Calculations on triclinic CaC2N2SeS in P-1 with PBEsol (remark: doubtful: it relaxed to a cell whose proportions differ from the given one's by over 8%) yield a formation energy of -0.33 eV per atom. Calculations on rhombohedral SrNiZnGa in R3m with MACE-MPA-0 (machine-learned potential) yield a formation energy of -0.32 eV per atom. With HSE06, we obtain for orthorhombic ordered Cd0.6Zn0.4Te in Imm2 (remark: doubtful: it includes the strain energy of another functional's geometry) a formation energy of -0.60 eV per atom. Calculations on hexagonal Sc2Te in P63mc with HSE06 yield a formation energy of -0.70 eV per atom. Calculations on monoclinic ordered PbGe1.5Si1.5 in Pm with LDA yield a formation energy of 0.23 eV per atom. Calculations on monoclinic PoCl in C2/m with rVV10 yield a formation energy of -0.55 eV per atom. Calculations on tetragonal PdNiCuGa in I-4m2 with MACE-MPA-0 (machine-learned potential) yield a formation energy of -0.34 eV per atom. Calculations on monoclinic Cs2ThPbSeS3 in Pm with SG4 (remark: doubtful: it includes the strain energy of another functional's geometry) yield a formation energy of -1.30 eV per atom. Calculations on orthorhombic ordered Hg0.2Zn0.8Se0.8Te0.2 in Imm2 with PET-MAD-S 1.6 (machine-learned potential) yield a formation energy of -0.69 eV per atom. With PBEsol, we obtain for cubic Ti7In in Fm-3m a formation energy of -0.03 eV per atom. Calculations on cubic SnHfO3 with r2SCAN yield a formation energy of -2.53 eV per atom. Calculations on Sc2TiO in Cmmm with PBEsol yield a formation energy of -1.45 eV per atom. With PBEsol, we obtain for tetragonal Mg3AgCu2 in P4/mmm a formation energy of -0.12 eV per atom. Calculations on orthorhombic KRbAsOF5 in Imm2 with MS-PBEl yield a formation energy of -2.27 eV per atom. With LDA, we obtain for monoclinic AgBrCl in P21/m (remark: doubtful: it relaxed to a cell whose proportions differ from the given one's by over 8%) a formation energy of -0.68 eV per atom. With r2SCAN+D3(BJ), we obtain for InGa4BSb6 in P3m1 a formation energy of -0.01 eV per atom. Calculations on Al2BiSbO8 in Immm with TPSS (remark: doubtful: it includes the strain energy of another functional's geometry) yield a formation energy of -1.94 eV per atom. With r2SCAN, we obtain for trigonal CaMg5P4 in P-3m1 a formation energy of -0.96 eV per atom. With PET-OMAD-S (machine-learned potential), we obtain for rhombohedral ordered In0.75Al0.25P in R3m a formation energy of -0.28 eV per atom. Calculations on orthorhombic Ti3VSi2 in Cmmm with HSE06 (remark: doubtful: it includes the strain energy of another functional's geometry) yield a formation energy of -0.59 eV per atom. Calculations on YVB4 in P6/mmm with LDA yield a formation energy of -0.75 eV per atom. With r2SCAN-L, we obtain for tetragonal RbScO2 in P4/nmm a formation energy of -2.85 eV per atom. Calculations on tetragonal magnesium tin nitride (MgSnN2) in I-42d with PET-OMAD-S (machine-learned potential) yield a formation energy of -0.45 eV per atom. Calculations on tetragonal V3B2 in P4/mbm with LDA yield a formation energy of -0.77 eV per atom. As measured, it has a formation enthalpy of -303.76 kJ/mol (298 K).